Sc$_2$CaSnO$_6$ [R3] by DFT-PBE -> average electron effective mass 0.58 m0
InGaAl5As7 [Cm, monoclinic], +2% uniaxial strain along [010], other dimensions held by vdW-DF-C09 -> average electron effective mass 0.07 m0
TaNb2AsO10 [Pm], at 4 GPa by DFT-PBEsol (remark: doubtful: the gap is so narrow that the bands may be inverted) -> average electron effective mass 0.80 m0
ferroelectric orthorhombic hafnia, +3% biaxial strain in the (001) plane by DFT (LDA) -> average electron effective mass 1.77 m0